Computed values

Task: estimate the BEEF-vdW result for Zn substituting for Pt (site 2 of 3) in Pt5Al (space group C2/m) (1 in 30).
Answer: electronic DOS in a window of about ±0.4 eV centered on the Fermi energy 0.720 states/eV per atom

Q: What does HSE06 give for a Ni atom occupying a Pd lattice site in cubic BaCa3Pd intermetallic (space group #221) (site fraction 1/8)?
A: The substitution energy E_sub is 1.65 eV.

Task: estimate the r2SCAN result for rhombohedral Ag6Cu intermetallic (space group #166).
Answer: lattice parameter a 2.878 angstrom, cell length c 48.36 angstrom, theoretical density 10.21 g/cm^3, average nearest-neighbor distance ⟨d_NN⟩ 2.794 angstrom and shortest interatomic distance 2.681 angstrom

Q: What does LDA give for hexagonal Hf6FeSn2 intermetallic (space group #189)?
A: The calculated energy gap is 0.00 eV.

Q: What does MACE-MPA-0 (machine-learned potential) give for Co2MoSi3 (space group R3m)?
A: The heat of formation is -0.30 eV/atom.

Task: estimate the r2SCAN result for orthorhombic silver gold germanide AgAu2Ge (space group #63) (remark: doubtful: it includes the strain energy of another functional's geometry).
Answer: heat of formation 0.11 eV/atom

Task: estimate the PBEsol result for a S atom occupying a P lattice site in hexagonal Cr4GeC2P (space group #187) (site fraction 1/4) (remark: doubtful).
Answer: electronic DOS in a window of about ±0.4 eV centered on the Fermi energy 0.943 states/eV per atom, spin polarisation of the electronic states near the Fermi level 12.65 %, net spin magnetisation per cell 6.162 Bohr magnetons and maximum local spin moment 0.605 Bohr magnetons

Task: estimate the PBEsol result for monoclinic Cs2BaZnCdS4 (space group #8).
Answer: electron band mass 0.29 m_e

Task: estimate the r2SCAN result for a B atom occupying a Si lattice site in orthorhombic MgSiN2 (space group #33) (site fraction 1/8).
Answer: net spin magnetisation per cell 1 Bohr magnetons and maximum local spin moment 0.262 Bohr magnetons

Q: What does r2SCAN give for Sr2CrNbO6 (space group Fm-3m) (remark: not the ground state)?
A: The magnetic moment is 0.30 Bohr magnetons per atom.

Q: What does LDA+SOC give for a Pd atom occupying a Ru lattice site in tetragonal Ti2WRu intermetallic (space group #123) (doped with 10% palladium)?
A: The electronic DOS in a window of about ±0.4 eV centered on the Fermi energy is 0.735 states/eV per atom.

Task: estimate the PBEsol+SOC result for a (110) slab of tetragonal TiAu2Al intermetallic (space group #123) (6.5 Å thick film).
Answer: magnetic moment 0.26 Bohr magnetons per atom

Q: What does HSE06 give for monoclinic manganese titanium vanadium sulfide MnTiVS4 (space group #8) (remark: doubtful: it includes the strain energy of another functional's geometry)?
A: The heat of formation is -1.08 eV/atom.

Q: What does PBEsol give for a Ru atom occupying an Ir lattice site in NiAs-type IrSb (site fraction 1/24)?
A: The substitution energy E_sub is 0.20 eV.

Q: What does HSE06 give for a neutral Hf-on-Al antisite defect (site 1 of 2) in orthorhombic Hf2Zr2Al3 intermetallic (space group #65) (28-atom supercell, referenced to the pure elements) (remark: doubtful: it includes the strain energy of another functional's geometry)?
A: The formation energy E_f is 2.56 eV.

Q: What does optB86b-vdW give for an As atom occupying a Sn lattice site in a sheet of Ac2SnAt2 (site fraction 1/7) (remark: doubtful)?
A: The net spin magnetisation per cell is 0.000 Bohr magnetons and the maximum local spin moment is 0.000 Bohr magnetons.